DFT results

## zinc-blende AlP
DFT (PBE) results
mean atomic volume: 20.9 A^3/atom

## ZnCdS2 (R3m, No. 160), -2.4% strain along the [0001] axis, no transverse cell relaxation
DFT (PBEsol) results
electron band mass: 0.14 m_0